Calculated properties

- gas-phase insertion WH2Cp2 + GeH2 → WH(GeH3)Cp2: transition-state theory with Eckart tunneling on PW6B95-D3(BJ)//ωB97X-D3(BJ) (remark: the same calculation in ωB97M-V missed its lab check on rates; overstated, as the saddle lies below the reactants; may be far slower at low pressure) log10 of the rate constant in cm³ molecule⁻¹ s⁻¹ (100 °C, high-pressure limit) -9.6, log10 of the rate constant in cm³ molecule⁻¹ s⁻¹ (200 °C, high-pressure limit) -9.8, log10 of the rate constant in cm³ molecule⁻¹ s⁻¹ (300 °C, high-pressure limit) -10.4, log10 of the rate constant in cm³ molecule⁻¹ s⁻¹ (400 °C, high-pressure limit) -10.9
- reaction of In(CH₃)₃ with H₂O₂ to form In(CH₃)₂(OOH) and CH₄ in the gas phase: transition-state theory with Eckart tunneling on PBE0-D3(BJ)//ωB97X-D3(BJ) (remark: the same calculation in ωB97M-V missed its lab check on rates) log10 of the rate constant in cm³ molecule⁻¹ s⁻¹ (100 °C, high-pressure limit) -17.3, log10 of the rate constant in cm³ molecule⁻¹ s⁻¹ (200 °C, high-pressure limit) -16.7, log10 of the rate constant in cm³ molecule⁻¹ s⁻¹ (300 °C, high-pressure limit) -16.2, log10 of the rate constant in cm³ molecule⁻¹ s⁻¹ (400 °C, high-pressure limit) -15.8
- reaction of GaH(CH₃)₂ with H₂ to form GaH₂(CH₃) and CH₄ in the gas phase: transition-state theory with Eckart tunneling on ωB97M-V//ωB97X-D3(BJ) (remark: this method missed its lab check on rates) log10 of the rate constant in cm³ molecule⁻¹ s⁻¹ (100 °C, high-pressure limit) -30.4, log10 of the rate constant in cm³ molecule⁻¹ s⁻¹ (200 °C, high-pressure limit) -26.7, log10 of the rate constant in cm³ molecule⁻¹ s⁻¹ (300 °C, high-pressure limit) -24.1, log10 of the rate constant in cm³ molecule⁻¹ s⁻¹ (400 °C, high-pressure limit) -22.3
- reaction of SiBr₃OH with H₂O to form SiBr₂(OH)₂ and HBr in the gas phase: transition-state theory with Eckart tunneling on PW6B95-D3(BJ)//ωB97X-D3(BJ) (remark: the same calculation in ωB97M-V missed its lab check on rates; part of the path wasn't followed, so the barrier may be higher) log10 of the rate constant in cm³ molecule⁻¹ s⁻¹ (100 °C, high-pressure limit) -22.6, log10 of the rate constant in cm³ molecule⁻¹ s⁻¹ (200 °C, high-pressure limit) -20.8, log10 of the rate constant in cm³ molecule⁻¹ s⁻¹ (300 °C, high-pressure limit) -19.7, log10 of the rate constant in cm³ molecule⁻¹ s⁻¹ (400 °C, high-pressure limit) -18.8
- reaction of Si(OCH₃)₃(OH) with H₂O to form Si(OCH₃)₂(OH)₂ and CH₃OH in the gas phase: transition-state theory with Eckart tunneling on PW6B95-D3(BJ)//ωB97X-D3(BJ) (remark: the same calculation in ωB97M-V missed its lab check on rates) log10 of the rate constant in cm³ molecule⁻¹ s⁻¹ (100 °C, high-pressure limit) -26.8, log10 of the rate constant in cm³ molecule⁻¹ s⁻¹ (200 °C, high-pressure limit) -24.3, log10 of the rate constant in cm³ molecule⁻¹ s⁻¹ (300 °C, high-pressure limit) -22.6, log10 of the rate constant in cm³ molecule⁻¹ s⁻¹ (400 °C, high-pressure limit) -21.3
- the gas-phase abstraction Hf(CH3O)4 + F → Hf(CH3O)3(HCHO) + HF: transition-state theory with Eckart tunneling on PBE0-D3(BJ)//ωB97X-D3(BJ) (remark: not checked against measurements; in ωB97M-V at 300 °C it's limited by collisions, so only an upper bound; overstated, as the saddle lies below the reactants) log10 of the rate constant in cm³ molecule⁻¹ s⁻¹ (100 °C, high-pressure limit) -9.3, log10 of the rate constant in cm³ molecule⁻¹ s⁻¹ (200 °C, high-pressure limit) -9.2, log10 of the rate constant in cm³ molecule⁻¹ s⁻¹ (300 °C, high-pressure limit) -9.2, log10 of the rate constant in cm³ molecule⁻¹ s⁻¹ (400 °C, high-pressure limit) -9.2
- the gas-phase protolysis Ti(OH)2Cl2 + H2O → Ti(OH)3Cl + HCl: transition-state theory with Eckart tunneling on r2SCAN-D4//ωB97X-D3(BJ) (remark: the same calculation in ωB97M-V missed its lab check on rates) log10 of the rate constant in cm³ molecule⁻¹ s⁻¹ (100 °C, high-pressure limit) -15.9, log10 of the rate constant in cm³ molecule⁻¹ s⁻¹ (200 °C, high-pressure limit) -15.4, log10 of the rate constant in cm³ molecule⁻¹ s⁻¹ (300 °C, high-pressure limit) -15.0, log10 of the rate constant in cm³ molecule⁻¹ s⁻¹ (400 °C, high-pressure limit) -14.7
- gas-phase reaction Ru(C2H5)Cp(CO)2 + SiH3OH → Ru(OSiH3)Cp(CO)2 + C2H6, second reactant: a molecular model of a lone silanol, in its smallest model; surface modeled: silica: transition-state theory with Eckart tunneling on ωB97M-V//ωB97X-D3(BJ) (remark: not checked against measurements) log10 of the rate constant in cm³ molecule⁻¹ s⁻¹ (100 °C, high-pressure limit) -35.9, log10 of the rate constant in cm³ molecule⁻¹ s⁻¹ (200 °C, high-pressure limit) -31.5, log10 of the rate constant in cm³ molecule⁻¹ s⁻¹ (300 °C, high-pressure limit) -28.6, log10 of the rate constant in cm³ molecule⁻¹ s⁻¹ (400 °C, high-pressure limit) -26.5
- reaction of Nb(CH₃O)F₄ with CH₃OH to form Nb(CH₃O)₂F₃ and HF in the gas phase: transition-state theory with Eckart tunneling on r2SCAN-D4//ωB97X-D3(BJ) (remark: the same calculation in ωB97M-V missed its lab check on rates; overstated, as the saddle lies below the reactants) log10 of the rate constant in cm³ molecule⁻¹ s⁻¹ (100 °C, high-pressure limit) -13.7, log10 of the rate constant in cm³ molecule⁻¹ s⁻¹ (200 °C, high-pressure limit) -13.9, log10 of the rate constant in cm³ molecule⁻¹ s⁻¹ (300 °C, high-pressure limit) -14.0, log10 of the rate constant in cm³ molecule⁻¹ s⁻¹ (400 °C, high-pressure limit) -14.0
- the gas-phase ligand exchange SnH3Cl + BH3 → SnH4 + BH2Cl: transition-state theory with Eckart tunneling on ωB97M-V//ωB97X-D3(BJ) (remark: not checked against measurements; overstated, as the saddle lies below the reactants) log10 of the rate constant in cm³ molecule⁻¹ s⁻¹ (100 °C, high-pressure limit) -14.0, log10 of the rate constant in cm³ molecule⁻¹ s⁻¹ (200 °C, high-pressure limit) -13.7, log10 of the rate constant in cm³ molecule⁻¹ s⁻¹ (300 °C, high-pressure limit) -13.5, log10 of the rate constant in cm³ molecule⁻¹ s⁻¹ (400 °C, high-pressure limit) -13.3
- reaction of TaClI₄ with HCl to form TaCl₂I₃ and HI in the gas phase: transition-state theory with Eckart tunneling on PW6B95-D3(BJ)//ωB97X-D3(BJ) (remark: the same calculation in ωB97M-V missed its lab check on rates) log10 of the rate constant in cm³ molecule⁻¹ s⁻¹ (100 °C, high-pressure limit) -15.3, log10 of the rate constant in cm³ molecule⁻¹ s⁻¹ (200 °C, high-pressure limit) -14.8, log10 of the rate constant in cm³ molecule⁻¹ s⁻¹ (300 °C, high-pressure limit) -14.5, log10 of the rate constant in cm³ molecule⁻¹ s⁻¹ (400 °C, high-pressure limit) -14.2
- gas-phase ligand exchange SiH3N(CH3)2 + SiH(CH3)3 → SiH4 + Si(CH3)3(N(CH3)2): transition-state theory with Eckart tunneling on PW6B95-D3(BJ)//ωB97X-D3(BJ) (remark: not checked against measurements) log10 of the rate constant in cm³ molecule⁻¹ s⁻¹ (100 °C, high-pressure limit) -32.0, log10 of the rate constant in cm³ molecule⁻¹ s⁻¹ (200 °C, high-pressure limit) -28.6, log10 of the rate constant in cm³ molecule⁻¹ s⁻¹ (300 °C, high-pressure limit) -26.4, log10 of the rate constant in cm³ molecule⁻¹ s⁻¹ (400 °C, high-pressure limit) -24.8
- the gas-phase addition MoOCl4 + HF → Mo(OH)Cl4F: transition-state theory with Eckart tunneling on CCSD(T)//ωB97X-D3(BJ) (remark: not checked against measurements; may be far slower at low pressure; its basis overbinds saddles with such heavy atoms, so the barrier is probably too low) log10 of the rate constant in cm³ molecule⁻¹ s⁻¹ (100 °C, high-pressure limit) -30.4, log10 of the rate constant in cm³ molecule⁻¹ s⁻¹ (200 °C, high-pressure limit) -26.8, log10 of the rate constant in cm³ molecule⁻¹ s⁻¹ (300 °C, high-pressure limit) -24.4, log10 of the rate constant in cm³ molecule⁻¹ s⁻¹ (400 °C, high-pressure limit) -22.7
- gas-phase insertion reaction of GeH₂ with TiI₄ giving Ti(GeH₂I)I₃: transition-state theory with Eckart tunneling on ωB97M-V//ωB97X-D3(BJ) (remark: this method missed its lab check on rates; in ωB97M-V at 300 °C it's limited by collisions, so only an upper bound; overstated, as the saddle lies below the reactants; may be far slower at low pressure) log10 of the rate constant in cm³ molecule⁻¹ s⁻¹ (100 °C, high-pressure limit) -9.6, log10 of the rate constant in cm³ molecule⁻¹ s⁻¹ (200 °C, high-pressure limit) -9.5, log10 of the rate constant in cm³ molecule⁻¹ s⁻¹ (300 °C, high-pressure limit) -9.5, log10 of the rate constant in cm³ molecule⁻¹ s⁻¹ (400 °C, high-pressure limit) -9.4
- gas-phase oxidative addition Rh(C₂H₄)₂(acac) + HBr → RhH(C₂H₄)₂(acac)Br, acac: acetylacetonate: transition-state theory with Eckart tunneling on r2SCAN-D4//ωB97X-D3(BJ) (remark: the same calculation in ωB97M-V missed its lab check on rates; part of the path wasn't followed, so the barrier may be higher; may be far slower at low pressure) log10 of the rate constant in cm³ molecule⁻¹ s⁻¹ (100 °C, high-pressure limit) -14.6, log10 of the rate constant in cm³ molecule⁻¹ s⁻¹ (200 °C, high-pressure limit) -14.4, log10 of the rate constant in cm³ molecule⁻¹ s⁻¹ (300 °C, high-pressure limit) -14.2, log10 of the rate constant in cm³ molecule⁻¹ s⁻¹ (400 °C, high-pressure limit) -14.0
- the gas-phase ligand exchange WO2(CH3)Cl + Al(CH3)3 → WO2(CH3)2 + Al(CH3)2Cl: transition-state theory with Eckart tunneling on PW6B95-D3(BJ)//ωB97X-D3(BJ) (remark: not checked against measurements; overstated, as the saddle lies below the reactants; the pair may be trapped as a complex) log10 of the rate constant in cm³ molecule⁻¹ s⁻¹ (100 °C, high-pressure limit) -9.6, log10 of the rate constant in cm³ molecule⁻¹ s⁻¹ (200 °C, high-pressure limit) -10.5, log10 of the rate constant in cm³ molecule⁻¹ s⁻¹ (300 °C, high-pressure limit) -11.4, log10 of the rate constant in cm³ molecule⁻¹ s⁻¹ (400 °C, high-pressure limit) -12.0
- reaction of WCl₆ with H₂O₂ to form W(OOH)Cl₅ and HCl in the gas phase: transition-state theory with Eckart tunneling on PW6B95-D3(BJ)//ωB97X-D3(BJ) (ωB97X-V for some structures) (remark: the same calculation in ωB97M-V missed its lab check on rates) log10 of the rate constant in cm³ molecule⁻¹ s⁻¹ (100 °C, high-pressure limit) -25.4, log10 of the rate constant in cm³ molecule⁻¹ s⁻¹ (200 °C, high-pressure limit) -22.8, log10 of the rate constant in cm³ molecule⁻¹ s⁻¹ (300 °C, high-pressure limit) -21.1, log10 of the rate constant in cm³ molecule⁻¹ s⁻¹ (400 °C, high-pressure limit) -19.9
- the gas-phase protolysis InCl3 + HBr → InBrCl2 + HCl: transition-state theory with Eckart tunneling on r2SCAN-D4//ωB97X-D3(BJ) (remark: the same calculation in ωB97M-V missed its lab check on rates; overstated, as the saddle lies below the reactants) log10 of the rate constant in cm³ molecule⁻¹ s⁻¹ (100 °C, high-pressure limit) -9.6, log10 of the rate constant in cm³ molecule⁻¹ s⁻¹ (200 °C, high-pressure limit) -9.8, log10 of the rate constant in cm³ molecule⁻¹ s⁻¹ (300 °C, high-pressure limit) -10.1, log10 of the rate constant in cm³ molecule⁻¹ s⁻¹ (400 °C, high-pressure limit) -10.4
- metathesis reaction MoOCl₄ + GeH₄ → MoH(O)Cl₃ + GeH₃Cl in the gas phase: transition-state theory with Eckart tunneling on r2SCAN-D4//ωB97X-D3(BJ) (remark: not checked against measurements) log10 of the rate constant in cm³ molecule⁻¹ s⁻¹ (100 °C, high-pressure limit) -26.7, log10 of the rate constant in cm³ molecule⁻¹ s⁻¹ (200 °C, high-pressure limit) -23.9, log10 of the rate constant in cm³ molecule⁻¹ s⁻¹ (300 °C, high-pressure limit) -21.9, log10 of the rate constant in cm³ molecule⁻¹ s⁻¹ (400 °C, high-pressure limit) -20.6
- gas-phase oxygen transfer Ir(C2H4)(acac) + N2O → IrO(C2H4)(acac) + N2, acac: acetylacetonate: transition-state theory with Eckart tunneling on PW6B95-D3(BJ)//ωB97X-D3(BJ) (remark: the same calculation in ωB97M-V missed its lab check on rates; spin-contaminated; needs a change of spin, so may be far slower; strong spin-orbit coupling is left out; a far lower saddle may exist) log10 of the rate constant in cm³ molecule⁻¹ s⁻¹ (100 °C, singlet path, high-pressure limit) -13.0, log10 of the rate constant in cm³ molecule⁻¹ s⁻¹ (200 °C, singlet path, high-pressure limit) -13.1, log10 of the rate constant in cm³ molecule⁻¹ s⁻¹ (300 °C, singlet path, high-pressure limit) -13.2, log10 of the rate constant in cm³ molecule⁻¹ s⁻¹ (400 °C, singlet path, high-pressure limit) -13.2
- gas-phase insertion reaction of GeH₂ with B(CH₃)₃ giving CH₃B(CH₃)GeH₂CH₃: transition-state theory with Eckart tunneling on CCSD(T)//ωB97X-D3(BJ) (remark: the same calculation in ωB97M-V missed its lab check on rates; overstated, as the saddle lies below the reactants; may be far slower at low pressure; its basis overbinds saddles with such heavy atoms, so the barrier is probably too low) log10 of the rate constant in cm³ molecule⁻¹ s⁻¹ (100 °C, high-pressure limit) -9.4, log10 of the rate constant in cm³ molecule⁻¹ s⁻¹ (200 °C, high-pressure limit) -9.4, log10 of the rate constant in cm³ molecule⁻¹ s⁻¹ (300 °C, high-pressure limit) -9.8, log10 of the rate constant in cm³ molecule⁻¹ s⁻¹ (400 °C, high-pressure limit) -10.2
- the gas-phase abstraction Sn(CH3)4 + O → Sn(CH2)(CH3)3 + OH: transition-state theory with Eckart tunneling on CCSD(T)//ωB97X-D3(BJ) (remark: this method's rates of abstraction were about tenfold off measurements; its basis overbinds saddles with such heavy atoms, so the barrier is probably too low) log10 of the rate constant in cm³ molecule⁻¹ s⁻¹ (100 °C, high-pressure limit) -15.0, log10 of the rate constant in cm³ molecule⁻¹ s⁻¹ (200 °C, high-pressure limit) -14.3, log10 of the rate constant in cm³ molecule⁻¹ s⁻¹ (300 °C, high-pressure limit) -13.7, log10 of the rate constant in cm³ molecule⁻¹ s⁻¹ (400 °C, high-pressure limit) -13.3
- WO₂Cl₂ + SiH₂Cl₂ → WO₂(SiHCl₂)Cl + HCl (silylation, gas phase): transition-state theory with Eckart tunneling on PBE0-D3(BJ)//ωB97X-D3(BJ) (remark: not checked against measurements) log10 of the rate constant in cm³ molecule⁻¹ s⁻¹ (100 °C, high-pressure limit) -36.5, log10 of the rate constant in cm³ molecule⁻¹ s⁻¹ (200 °C, high-pressure limit) -31.9, log10 of the rate constant in cm³ molecule⁻¹ s⁻¹ (300 °C, high-pressure limit) -28.9, log10 of the rate constant in cm³ molecule⁻¹ s⁻¹ (400 °C, high-pressure limit) -26.7
- metathesis reaction MoH₂Cl₂ + BH₃ → MoH₃Cl + BH₂Cl in the gas phase: transition-state theory with Eckart tunneling on CCSD(T)//ωB97X-D3(BJ) (remark: not checked against measurements; in ωB97M-V at 300 °C it's limited by the products' separation, so only an upper bound; overstated, as the saddle lies below the reactants; the pair may be trapped as a complex; its basis overbinds saddles with such heavy atoms, so the barrier is probably too low) log10 of the rate constant in cm³ molecule⁻¹ s⁻¹ (100 °C, high-pressure limit) -17.2, log10 of the rate constant in cm³ molecule⁻¹ s⁻¹ (200 °C, high-pressure limit) -15.4, log10 of the rate constant in cm³ molecule⁻¹ s⁻¹ (300 °C, high-pressure limit) -14.3, log10 of the rate constant in cm³ molecule⁻¹ s⁻¹ (400 °C, high-pressure limit) -13.4
- reaction of SiF(CH₃)₃ with HF to form SiF₂(CH₃)₂ and CH₄ in the gas phase: transition-state theory with Eckart tunneling on r2SCAN-D4//ωB97X-D3(BJ) (remark: the same calculation in ωB97M-V missed its lab check on rates) log10 of the rate constant in cm³ molecule⁻¹ s⁻¹ (100 °C, high-pressure limit) -28.1, log10 of the rate constant in cm³ molecule⁻¹ s⁻¹ (200 °C, high-pressure limit) -25.0, log10 of the rate constant in cm³ molecule⁻¹ s⁻¹ (300 °C, high-pressure limit) -23.0, log10 of the rate constant in cm³ molecule⁻¹ s⁻¹ (400 °C, high-pressure limit) -21.5
- the gas-phase protolysis Ru(C2H5)Cp(CO)2 + H2O2 → Ru(OOH)Cp(CO)2 + C2H6: transition-state theory with Eckart tunneling on ωB97M-V//ωB97X-D3(BJ) (remark: this method missed its lab check on rates) log10 of the rate constant in cm³ molecule⁻¹ s⁻¹ (100 °C, high-pressure limit) -36.0, log10 of the rate constant in cm³ molecule⁻¹ s⁻¹ (200 °C, high-pressure limit) -31.5, log10 of the rate constant in cm³ molecule⁻¹ s⁻¹ (300 °C, high-pressure limit) -28.5, log10 of the rate constant in cm³ molecule⁻¹ s⁻¹ (400 °C, high-pressure limit) -26.3
- the gas-phase ligand exchange SiH2(CH3)(N(CH3)2) + AlH3 → SiH3N(CH3)2 + AlH2(CH3): transition-state theory with Eckart tunneling on r2SCAN-D4//ωB97X-D3(BJ) (remark: not checked against measurements) log10 of the rate constant in cm³ molecule⁻¹ s⁻¹ (100 °C, high-pressure limit) -20.2, log10 of the rate constant in cm³ molecule⁻¹ s⁻¹ (200 °C, high-pressure limit) -19.0, log10 of the rate constant in cm³ molecule⁻¹ s⁻¹ (300 °C, high-pressure limit) -18.1, log10 of the rate constant in cm³ molecule⁻¹ s⁻¹ (400 °C, high-pressure limit) -17.5
- reaction of TaCl₅ with CH₃SH to form Ta(CH₃S)Cl₄ and HCl in the gas phase: transition-state theory with Eckart tunneling on r2SCAN-D4//ωB97X-D3(BJ) (remark: the same calculation in ωB97M-V missed its lab check on rates) log10 of the rate constant in cm³ molecule⁻¹ s⁻¹ (100 °C, high-pressure limit) -16.0, log10 of the rate constant in cm³ molecule⁻¹ s⁻¹ (200 °C, high-pressure limit) -15.7, log10 of the rate constant in cm³ molecule⁻¹ s⁻¹ (300 °C, high-pressure limit) -15.4, log10 of the rate constant in cm³ molecule⁻¹ s⁻¹ (400 °C, high-pressure limit) -15.1
- metathesis reaction BH(CH₃)₂ + SiH₄ → BH₂CH₃ + SiH₃CH₃ in the gas phase: transition-state theory with Eckart tunneling on r2SCAN-D4//ωB97X-D3(BJ) (remark: not checked against measurements) log10 of the rate constant in cm³ molecule⁻¹ s⁻¹ (100 °C, high-pressure limit) -26.6, log10 of the rate constant in cm³ molecule⁻¹ s⁻¹ (200 °C, high-pressure limit) -23.9, log10 of the rate constant in cm³ molecule⁻¹ s⁻¹ (300 °C, high-pressure limit) -22.1, log10 of the rate constant in cm³ molecule⁻¹ s⁻¹ (400 °C, high-pressure limit) -20.9
- reaction of Ta(CH₃)₃Cl₂ with HCOOH to form Ta(HCOO)(CH₃)₃Cl and HCl in the gas phase: transition-state theory with Eckart tunneling on r2SCAN-D4//ωB97X-D3(BJ) (remark: the same calculation in ωB97M-V missed its lab check on rates) log10 of the rate constant in cm³ molecule⁻¹ s⁻¹ (100 °C, high-pressure limit) -14.6, log10 of the rate constant in cm³ molecule⁻¹ s⁻¹ (200 °C, high-pressure limit) -14.6, log10 of the rate constant in cm³ molecule⁻¹ s⁻¹ (300 °C, high-pressure limit) -14.6, log10 of the rate constant in cm³ molecule⁻¹ s⁻¹ (400 °C, high-pressure limit) -14.6
- GaF₃ + GeH₃ → GaF₂ + GeH₃F (abstraction, gas phase): transition-state theory with Eckart tunneling on ωB97M-V//ωB97X-D3(BJ) (remark: overstated, as the saddle lies below the reactants) log10 of the rate constant in cm³ molecule⁻¹ s⁻¹ (100 °C, high-pressure limit) -11.7, log10 of the rate constant in cm³ molecule⁻¹ s⁻¹ (200 °C, high-pressure limit) -12.0, log10 of the rate constant in cm³ molecule⁻¹ s⁻¹ (300 °C, high-pressure limit) -12.2, log10 of the rate constant in cm³ molecule⁻¹ s⁻¹ (400 °C, high-pressure limit) -12.3
- gas-phase proton-transfer ligand exchange between SiCl₂(CH₃)(N(CH₃)₂) and HCl forming SiCl₃N(CH₃)₂ + CH₄: transition-state theory with Eckart tunneling on r2SCAN-D4//ωB97X-D3(BJ) (remark: the same calculation in ωB97M-V missed its lab check on rates) log10 of the rate constant in cm³ molecule⁻¹ s⁻¹ (100 °C, high-pressure limit) -38.6, log10 of the rate constant in cm³ molecule⁻¹ s⁻¹ (200 °C, high-pressure limit) -33.4, log10 of the rate constant in cm³ molecule⁻¹ s⁻¹ (300 °C, high-pressure limit) -30.0, log10 of the rate constant in cm³ molecule⁻¹ s⁻¹ (400 °C, high-pressure limit) -27.5